Calculated properties

| formula | space group | system | functional | result |
|---|---|---|---|---|
| TiRuRhZn | P4mm | neutral Ti-on-Ru antisite, 32-atom cell | r2SCAN | density of states within about 0.4 eV of the Fermi level 0.421 states/eV per atom |
| CrNi5Cu2 | I4/mmm | Fe_Cr center, site fraction 1/4 | r2SCAN | density of states within about 0.4 eV of the Fermi level 0.870 states/eV per atom; spin polarisation near the Fermi level -15.13 %; net spin moment of the cell 20.41 μB; largest spin moment on one atom 3.224 μB |
| MgLa2Pd3As4 | P-4m2 | - | optB88-vdW | density of states within about 0.4 eV of the Fermi level 0.344 states/eV per atom |
| Co11Cu3 | P-6m2 | Au_Co center (site 1 of 6), 9.09% Au doping | PBEsol | density of states within about 0.4 eV of the Fermi level 0.888 states/eV per atom; spin polarisation near the Fermi level -54.21 %; net spin moment of the cell 16.05 μB; largest spin moment on one atom 1.709 μB |